Computed values

Formula  Space group  Theory  Result
Fe3(HPO4)4·4H2O  P2_1/c, #14  r2SCAN+U  electrons per atom (filled shells, O 2p) 5.1; band centre from the valence band top (filled shells, O 2p) -4.70 eV
GaAgTeSe  I2_12_12_1, #24  r2SCAN+rVV10  shear modulus 15.7 GPa; Young's modulus 42.8 GPa; Poisson ratio 0.36; density 5.86 g/cm³; hydrostatic bulk modulus 52.2 GPa; universal anisotropy index 0.66